Computed values

r2SCAN+rVV10 with HSE06 band edges run on Cmcm CaTi2O4(001) on P4/nmm Ba2OTe(001) (remark: this method failed a lab check: a barrier's change between two metals on one substrate) finished: n-type Schottky barrier = 0.216 eV, p-type Schottky barrier = 2.20 eV
r2SCAN+rVV10 with HSE06 band edges run on ScGe(010) contact to Cu2WS4(001) (remark: this method failed a lab check: a barrier's change between two metals on one substrate) finished: n-type Schottky barrier = 0.474 eV, p-type Schottky barrier = 1.83 eV
r2SCAN+rVV10 with HSE06 band edges run on Sn(100) on Al2O3(100) (β-gallia structure) finished: n-type Schottky barrier = 2.77 eV
r2SCAN+rVV10 with HSE06 band edges run on VH2(110) contact to Ba3W2O9(01-12) (remark: this method failed a lab check: a barrier's change between two metals on one substrate) finished: n-type Schottky barrier = 0.654 eV, p-type Schottky barrier = 4.27 eV
r2SCAN+rVV10 with HSE06 band edges run on Fm-3m Cu(100) on P4/nmm BiOF(001) (remark: this method failed a lab check: a barrier's change between two metals on one substrate) finished: n-type Schottky barrier = 0.607 eV, p-type Schottky barrier = 3.60 eV
r2SCAN with HSE06 band edges run on NiSi on AlP(001) (remark: this method failed a lab check: a barrier's change between two contacts on one III–V crystal; this method failed a lab check: a barrier's change between two nitrides or other such compounds on Si or Ge) finished: n-type Schottky barrier = 0.662 eV, p-type Schottky barrier = 1.60 eV
r2SCAN+rVV10 with HSE06 band edges run on Cu(100) contact to Ho2O3(110) (remark: this method failed a lab check: a barrier's change between two metals on one substrate; 4f levels left out) finished: n-type Schottky barrier = 2.08 eV, p-type Schottky barrier = 3.46 eV
r2SCAN with HSE06 band edges run on TiSi2 on Si(001) finished: n-type Schottky barrier = 0.450 eV, p-type Schottky barrier = 0.669 eV [observed: TiSi2 on Si: Schottky barrier for electrons 0.6 eV ((100) face, n-type Si, polycrystalline silicide), Schottky barrier for holes 0.51 eV (p-type)]
r2SCAN+rVV10 with HSE06 band edges run on Ta2C(10-10) contact to LaLuO3(111) (remark: this method failed a lab check: a barrier's change between two metals on one substrate) finished: n-type Schottky barrier = 2.80 eV, p-type Schottky barrier = 3.76 eV
r2SCAN+rVV10 with HSE06 band edges run on Pd(111) on an YPO4(100) substrate finished: n-type Schottky barrier = 4.27 eV
r2SCAN+rVV10 with HSE06 band edges run on Cr(110) contact to As2Te3(001) (remark: this method failed a lab check: a barrier's change between two metals on one substrate) finished: n-type Schottky barrier = -0.110 eV, p-type Schottky barrier = 0.775 eV
r2SCAN+rVV10 with HSE06 band edges run on Hf(10-11) contact to cubic SrZrO3(110) (remark: this method failed a lab check: a barrier's change between two metals on one substrate) finished: n-type Schottky barrier = 0.259 eV, p-type Schottky barrier = 4.59 eV
r2SCAN+rVV10 with HSE06 band edges run on Fm-3m Al(100) on R-3m CuCrO2(1-102) (remark: this method failed a lab check: a barrier's change between two metals on one substrate) finished: n-type Schottky barrier = 1.75 eV, p-type Schottky barrier = 1.51 eV
r2SCAN+rVV10 with HSE06 band edges run on Bi(0001)/single-layer MoSe2 (remark: this method failed a lab check: a barrier's change between two contacts, against spectra) finished: n-type Schottky barrier = 0.272 eV, p-type Schottky barrier = 1.53 eV
r2SCAN+rVV10 with HSE06 band edges run on Pt(100) contact to NiSi3P4(100) (remark: this method failed a lab check: a barrier's change between two metals on one substrate) finished: n-type Schottky barrier = 0.588 eV, p-type Schottky barrier = 0.325 eV
r2SCAN+rVV10 with HSE06 band edges run on Tl(0001) on a SnO2(110) substrate finished: n-type Schottky barrier = -0.456 eV
r2SCAN+rVV10 with HSE06 band edges run on Rh(111) contact to AlPO4(0001) (remark: this method failed a lab check: a barrier's change between two metals on one substrate) finished: n-type Schottky barrier = 3.77 eV, p-type Schottky barrier = 4.07 eV
r2SCAN with hybrid band edges run on Sn0.8Ga0.2O1.9/GaN stack (remark: a learned potential made the glass; this method failed a lab check: barrier for electrons) finished: CBO (Sn0.8Ga0.2O1.9 − GaN) = -1.12 eV
r2SCAN with HSE06 band edges run on Y5Ge3/Ge(111) finished: n-type Schottky barrier = 0.524 eV, p-type Schottky barrier = 0.128 eV
r2SCAN+rVV10 with HSE06 band edges run on LaTe(100) contact to YScO3(100) (remark: this method failed a lab check: a barrier's change between two metals on one substrate) finished: n-type Schottky barrier = 1.90 eV, p-type Schottky barrier = 4.40 eV
r2SCAN+rVV10 with HSE06 band edges run on Au(110) contact to Ba2ZnN2(110), fit 2 (remark: this method failed a lab check: a barrier's change between two metals on one substrate) finished: n-type Schottky barrier = 0.364 eV, p-type Schottky barrier = 0.820 eV
r2SCAN+rVV10 with HSE06 band edges run on Rh(110) contact to CuBS2(110) (remark: this method failed a lab check: a barrier's change between two metals on one substrate) finished: n-type Schottky barrier = 1.55 eV, p-type Schottky barrier = 1.18 eV
r2SCAN with HSE06 band edges run on Pb/ZnSe(110) (remark: this method failed a lab check: a barrier's change between two contacts on one III–V crystal; this method failed a lab check: a barrier's change between two nitrides or other such compounds on Si or Ge) finished: n-type Schottky barrier = 0.902 eV, p-type Schottky barrier = 1.39 eV [observed: Pb on ZnSe: Schottky barrier for electrons 1.16 eV (300 K)]
r2SCAN with HSE06 band edges run on RhSi/Ge(111) finished: n-type Schottky barrier = 0.731 eV, p-type Schottky barrier = -0.0784 eV
r2SCAN+rVV10 with HSE06 band edges run on ScGe(111) contact to Bi2TeO6(010) (remark: this method failed a lab check: a barrier's change between two metals on one substrate) finished: n-type Schottky barrier = 0.822 eV, p-type Schottky barrier = 2.14 eV
r2SCAN with HSE06 band edges run on Ta2Si/SiGe(001) finished: n-type Schottky barrier = 0.577 eV, p-type Schottky barrier = 0.457 eV
r2SCAN+rVV10 with HSE06 band edges run on MoSi2(110)/single-layer HfS2 (remark: this method failed a lab check: a barrier's change between two contacts, against spectra) finished: n-type Schottky barrier = 0.282 eV, p-type Schottky barrier = 1.77 eV
r2SCAN+rVV10 with HSE06 band edges run on Fm-3m ErAs(100) on Cmc21 Cs2S3(110) (remark: this method failed a lab check: a barrier's change between two metals on one substrate; 4f levels left out) finished: n-type Schottky barrier = 1.26 eV, p-type Schottky barrier = 1.16 eV
r2SCAN+rVV10 with HSE06 band edges run on PdBi2/single-layer MoS2 (remark: this method failed a lab check: a barrier's change between two contacts, against spectra) finished: n-type Schottky barrier = 0.235 eV, p-type Schottky barrier = 1.84 eV
r2SCAN with HSE06 band edges run on Yb3Si5/CdSe(10-10) (remark: this method failed a lab check: a barrier's change between two contacts on one III–V crystal; this method failed a lab check: a barrier's change between two nitrides or other such compounds on Si or Ge) finished: n-type Schottky barrier = -0.672 eV, p-type Schottky barrier = 2.09 eV
r2SCAN+rVV10 with HSE06 band edges run on monolayer TiS3 on Re(10-10) (remark: the sheet didn't stay whole; this method failed a lab check: a barrier's change between two contacts, against spectra) finished: n-type Schottky barrier = 0.00949 eV, p-type Schottky barrier = 1.11 eV
r2SCAN+rVV10 with HSE06 band edges run on W(110) on HfO2(110) (polar orthorhombic hafnia structure) finished: n-type Schottky barrier = 2.30 eV